Formula & Method & Remark & Distance to the nearest Cu atom (at the easiest hop's saddle) [Å] & Height above the clean surface's outermost atom (at the easiest hop's saddle) [Å] & Bader charge (at the easiest hop's saddle) [e] & Magnitude of its Hirshfeld spin moment (at the easiest hop's saddle) [μB] \\
\hline
single Mo adatom on Cu(111) with Zn in a quarter of its top layer & r²SCAN+rVV10 & the added element's arrangement is assumed & 2.47 & 1.97 & 0.38 & 4.19 \\